## KTl2BSe3(011) surface (space group P21/m, No. 11)
r2SCAN+rVV10 results
surface energy σ: 0.25 J m-2

## stannite Cu2CdGeTe4(001) surface
r²SCAN results
remark: may be polar
surface energy σ: 0.77 J m-2

## BaSn2O5(011) surface (space group Pnma, No. 62)
r²SCAN results
surface energy σ: 0.89 J m-2

## wurtzite-kesterite Ag2ZnSnS4(011) surface
r²SCAN results
surface energy σ: 0.30 J m-2

## MgNi2Sb (space group Fm-3m), (331) surface, no spin
r2SCAN+rVV10 results
remark: perhaps lowered by a distortion
surface energy σ: 1.11 J m-2

## Nb2MnFe3(20-23) surface (space group P63/mmc, No. 194)
r²SCAN results
surface energy σ: 2.74 J m-2

## NdNiSb(210) surface (space group F-43m, No. 216), no spin
r²SCAN results
surface energy σ: 1.24 J m-2

## Ta2MnOs(110) surface (space group Fm-3m, No. 225)
r²SCAN results
surface energy σ: 2.57 J m-2